Simulation summary

Task: estimate the r2SCAN+rVV10 result for Pd2PtSe2Br2 in Immm.
Answer: theoretical density 7.30 g/cc, formation energy with respect to competing phases 17 meV per atom and cohesive energy per atom 3.71 eV atom⁻¹

Task: estimate the r2SCAN meta-GGA result for Ge2SbTe2 in I4/mmm.
Answer: theoretical density 6.36 g/cc, formation energy with respect to competing phases 119 meV per atom, cohesive energy per atom 2.93 eV atom⁻¹ and DOS at the Fermi level 0.08 per eV per atom

Q: What does r2SCAN meta-GGA give for ordered Cs0.5Rb0.5O in C2/c?
A: The εs is 7.6.

Q: What does r2SCAN+rVV10 give for hexagonal La2O2S in P-3m1?
A: The total magnetic moment per atom is 0.00 Bohr magnetons per atom.